DFT results

Crystal & Case & Functional & Remark & Favoured charge state with the Fermi energy at the 4H-SiC VBM [e] & Stable charge state for E$_{F}$ at the 4H-SiC conduction band minimum [e] \\
\hline
Al on Si's site with added H near the interface of nitrided SiO2 on the polar faces of 4H-SiC & 5.8 Å into the 4H-SiC from interface 1, the Si face, (0001), of 4H-SiC against nitrided SiO2 & TASK & one site in one model; shallow levels aren't counted & 0.00 & -2 \\